NiAs-type magnesium selenide by DFT-LDA → V/N 19.7 Å3/atom
Ti2W2CN3 (space group Pmm2) by r²SCAN+SOC → computed electronic band gap 0.00 eV
intermetallic PdRhIn₂ (space group Fm3̄m), at the lattice parameters of PdNiIn₂ by r²SCAN → N(E) within ~0.2 eV of EF 0.481 states/eV per atom, average Fermi velocity 7.231 10⁵ m/s, direction-averaged Drude plasma frequency 6.861 eV, product of resistivity and electron mean free path, averaged over directions 8.706 10⁻¹⁶ Ω m²
intermetallic Cr₂Ni (space group Fmmm) by AM05 → E_f 0.05 eV/atom
Ti5Nb (space group Cmmm) by HSE → V/N 17.4 Å3/atom
Na₂ScO₆Cl (space group R3̄) by HSE → wavenumber of the lowest-lying optical phonon at the Brillouin zone centre (negative if imaginary) 67.86 1/cm
GaAlN2 (space group R3m), +1% uniaxial strain along [11-20] by r²SCAN → unit-cell edge length a 3.137 Å, lattice parameter c 15.35 Å, calculated density 4.718 g/cm³, average nearest-neighbor distance ⟨dNN⟩ 1.903 Å, shortest bond length from N to its first coordination sphere 1.883 Å, longest N bond length in the first coordination shell 1.962 Å
cesium rubidium nickel oxide CsRb₃Ni₂O₄ (space group Amm2) by HSE → maximum zone-centre phonon frequency ω_max of the modelled cell 844.9 1/cm, maximum spin magnetic moment on a single atom 1.463 μ_B, ΔE_mix vs. I4/mmm Cs₂NiO₂ and I4/mmm Rb₂NiO₂ 6.911 meV/atom
KIrS2 (space group R3m) by GGA-PBEsol → harmonic mean of the directional hole effective masses 0.958 m_0, Hill shear modulus 40.04 GPa, Young's modulus E in the Hill approximation 102.4 GPa, elastic stiffness coefficient c11 169.5 GPa, elastic stiffness coefficient c12 61.58 GPa
PdSn2 (space group Fm-3m), +3% uniaxial strain along [001] by r²SCAN (remark: doubtful) → strain energy 3.602 meV/atom
cadmium niobium sulfide Cd₂Nb₂S₇ (space group C2/m) by PET-OMat-S (machine-learned potential) → Hill shear modulus 10.29 GPa, Young's modulus E in the Hill approximation 27.65 GPa, maximum zone-centre phonon frequency ω_max of the modelled cell 421.0 1/cm, ν_VRH 0.344, aggregate compressional wave velocity VP 3.517 km/s, transverse sound velocity vt of the polycrystalline aggregate 1.716 km/s
ScTa3Zr2 (space group P-62m) by MS-B86bl → computed electronic band gap 0.00 eV
L12 FePd₃ (space group Pm3̄m) by r²SCAN → N(E) within ~0.2 eV of EF 0.567 states/eV per atom, average Fermi velocity 4.060 10⁵ m/s, spin polarization near the Fermi level -44.71 %, maximum spin magnetic moment on a single atom 3.578 μ_B [measured: ordered moment 2.73 μB (AuCu3 type, for Fe, literature value, atomic order possibly incomplete)]
intermetallic NbMn₄Pb (space group F4̄3m) by r²SCAN → magnetic moment 2.17 μ_B/atom
strontium iron oxide Sr₂Fe₃O₅ (space group Cmmm) by PET-OMat-S (machine-learned potential) → wavenumber of the lowest-lying optical phonon at the Brillouin zone centre (negative if imaginary) -54.23 1/cm
strontium aluminum carbide SrAl₂C₂ (space group P3̄m1) by PET-MAD-S 1.6 (machine-learned potential) (remark: without LO-TO splitting) → top zone-centre optical mode 588 1/cm